{"compound": "SiH3Cl* → SiH2Cl* + H* on Ni/Si-terminated NiSi(111)", "method": "RPBE//rev-vdW-DF2", "remark": "the saddle is mainly another motion than the bond's breaking; the reactant is unbound in this method, so this means little", "activation energy from the adsorbed reactant [eV]": 0.27}
{"compound": "otherwise H-passivated Si(001)-2×1 surface", "system": "reaction SiH3CH3(g) → SiH3* + CH3* (dissociative adsorption) at neighbouring atoms of two dimers in one row (bare Si and bare Si), 2.36 nm² surface cell", "method": "transition-state theory on r2SCAN+rVV10", "remark": "this method missed its lab check on barriers", "log10 of the reaction rate per free site in s⁻¹ from the gas at 1 Torr and 400 °C": -4.0, "log10 of the reaction rate per free site in s⁻¹ from the gas at 1 Torr and 600 °C": -2.7, "log10 of the reaction rate per free site in s⁻¹ from the gas at 1 Torr and 800 °C": -1.8, "log10 of the reaction rate per free site in s⁻¹ from the gas at 1 Torr and 1000 °C": -1.2, "log10[k(400 °C)/s⁻¹], starting from the adsorbed state": 4.4, "log10[k(600 °C)/s⁻¹], starting from the adsorbed state": 6.1}
{"compound": "single Mo atom on S-deficient freestanding monolayer 1H-NbS2, one S atom removed from the top surface", "system": "at the top of the penetration barrier", "method": "rev-vdW-DF2", "atom height above the monolayer mid-plane [Å]": 0.37, "atoms-in-molecules (AIM) charge on Mo [e]": 0.61, "atomic moment of molybdenum by Hirshfeld analysis [μ_B]": 0.00, "spin moment of the whole cell (N↑ − N↓) [μ_B]": 0, "r_min(Mo–S) [Å]": 2.39, "r_min(Mo–Nb) [Å]": 2.60}
{"compound": "surface step IrF6* + B* → IrF5* + BF* on the (211) face of iridium", "method": "r2SCAN+rVV10//rev-vdW-DF2", "remark": "this method puts whole depositions too far uphill", "reaction energy with each species adsorbed separately [eV]": -2.66}
{"compound": "the gas-phase reaction W(OiPr)6 → W(OiPr)5 + OiPr", "method": "ωB97M(2)//PBE0-D3(BJ)", "remark": "not checked against measurements", "bond dissociation enthalpy at 298 K [kJ/mol]": 335.9}
{"compound": "SiO2 (amorphous, densified)", "system": "one N2 molecule, at one cell's limiting aperture, a ring window of 8 Si and 8 O atoms, centered 1.66 Å from the closest atom of the undeformed glass, nearest contact N–O 2.49 Å", "method": "rev-vdW-DF2 on r2SCAN+rVV10 geometries", "remark": "not checked against measurements; the glass is a bond-switching model", "overall permeation barrier along the optimal minimum-energy path (MEP) through the glass, referenced to the isolated gas species [eV]": 2.03, "activation energy for diffusion, from the most stable site to the top of the easiest path through the glass [eV]": 2.08}
{"compound": "4H-SiC", "space_group": "P63mc", "system": "platinum incorporated on the silicon sublattice, energetically preferred configuration in each charge state", "method": "r2SCAN", "remark": "not checked against measurements", "lowest eigenvalue of the elastic dipole tensor in charge state +1, with the Fermi level at the VBM (positive for lattice expansion) [eV]": 7.6, "P2 (principal elastic dipole components ordered P1 ≤ P2 ≤ P3, positive = expansive), q = +1, EF = E_VBM [eV]": 7.6, "maximum principal elastic dipole, charge +1, EF − E_VBM = 0 (positive for expansion) [eV]": 11.6}
{"compound": "a-InGaZnO (In:Ga:Zn = 2:1:1)", "system": "O atom (bonded to 1 In, 1 Ga and 1 Zn; to 2 In and 1 Zn without the defect; 3.89 Å from the defect) at an O vacancy holding one H (charge -1; as H on metal; the missing O was bonded to 1 In, 1 Ga and 1 Zn; nearest metals Zn at 1.9 Å, In at 2.2 Å, Ga at 2.4 Å, Ga at 3.0 Å and Ga at 3.4 Å)", "method": "r2SCAN", "remark": "not checked against measurements; a learned potential made the glass; metals trap two of the electrons, and in HSE06 such forms are almost never as stable as charge +1; includes a lasting rearrangement of the glass; without the cell's charged background, about 0.2 eV higher per unit of positive charge; with the core hole its sign may differ", "initial-state contribution to the O 1s binding energy shift from the average over O atoms in the defect-free film [eV]": -0.52, "change in the atom's initial-state O 1s binding energy on introducing the defect [eV]": -0.21}
{"compound": "IrCl(CO)* ⟶ Ir(CO)* + Cl* at the Si-terminated (011) facet of IrSi (lattice constants b < a < c)", "method": "harmonic transition-state theory on RPBE//rev-vdW-DF2", "200 °C forward rate constant, log10(k/s⁻¹)": 8.5, "300 °C forward rate constant, log10(k/s⁻¹)": 9.2, "400 °C forward rate constant, log10(k/s⁻¹)": 9.7, "log10 of the reverse rate constant in s⁻¹ at 300 °C, per site at unit coverages": 4.9}
{"compound": "SiCl3F* → SiCl2F* + Cl* on the Si-terminated tetragonal MoSi2(112) surface", "method": "optB88-vdW//rev-vdW-DF2", "remark": "the same calculation in rev-vdW-DF2 missed its lab check", "activation energy from the adsorbed reactant [eV]": 0.59, "Ea,app (from the gas-phase reactant) [eV]": 0.10}
{"compound": "InGaZnO4 in the amorphous phase", "system": "Ga atom (bonded to 4 O; 3.90 Å from the defect) at interstitial H (charge -1; as H on metal; nearest metals Ga at 1.6 Å, Zn at 2.0 Å, Ga at 2.8 Å, In at 3.0 Å and Ga at 3.3 Å)", "method": "HSE06 on r2SCAN geometries", "remark": "such values missed their lab check; a learned potential made the glass; usually not the lowest form at this charge; includes a lasting rearrangement of the glass", "⁷¹Ga quadrupolar coupling constant C_Q [MHz]": -11.5}
{"compound": "InAs (F-43m) with Mg on 6.25% of the In sites (1.1×10²¹ cm⁻³)", "system": "periodic array of neutral dopants, at the undoped r2SCAN+rVV10 lattice, no spin-orbit coupling", "method": "LAK on r2SCAN geometries", "remark": "the same calculation in HSE06 missed its lab check", "increase in the optical gap ΔEg,opt [eV]": 0.654, "hole effective mass from the plasma frequency [m0]": 0.545, "bare plasma frequency ωp [eV]": 1.68}
{"compound": "single Mo adatom on Pb-substituted Ta(110) (Pb in 1/4 of the top layer)", "method": "PBEsol", "remark": "not checked against measurements; the adatom is metastable, as it's lower once it enters or rearranges the surface; the added element's arrangement is assumed", "minimum activation energy for surface diffusion by hopping [eV]": 1.401, "adatom–surface atom exchange barrier, Eex [eV]": 0.707}
{"compound": "amorphous TiO2 with 4.1 OH/nm²", "system": "inhibitor layer of acetylacetone (enol) (bound by Hacac + OH* → C5H7O2* + H2O), 1.46 nm² supercell", "method": "r2SCAN+rVV10", "remark": "this method missed its lab check on layers' densities and losses; one patch of a glass that a learned potential made; sensitive to the site", "coverage-dependent reaction energy per added molecule (0 to 0.7 molecules per nm²) [eV]": -1.05, "coverage-dependent reaction energy per added molecule (0.7 to 1.4 molecules per nm²) [eV]": -0.66, "coverage-dependent reaction energy per added molecule (1.4 to 2 molecules per nm²) [eV]": -0.08, "coverage-dependent reaction energy per added molecule (2 to 2.7 molecules per nm²) [eV]": 0.13}
{"compound": "amorphous Al2O3 with 7.2 OH/nm²", "system": "tricarbonyl(trimethylenemethane)ruthenium adsorbed on a full inhibitor layer of acetic acid (bound by AcOH + OH* → C2H3O2* + H2O; 5.4 per nm²), less one molecule per cell,, 1.11 nm² supercell", "method": "rev-vdW-DF2//r2SCAN+rVV10", "remark": "not checked against measurements; one patch of a glass that a learned potential made; the reference layer relaxed to a lower form; the slab has a lower form", "E_ads of the molecule (negative = bound) [eV]": -0.48}
{"compound": "reaction Al(CH3CH(CH2)CH3)(CH2CHCH2)* → Al(CH2CHCH2)* + CH3CH(CH2)CH3* on Al/Co-terminated CoAl(110)", "method": "optB88-vdW//rev-vdW-DF2", "remark": "this method puts whole depositions too far uphill", "reaction energy with each species adsorbed separately [eV]": 0.34}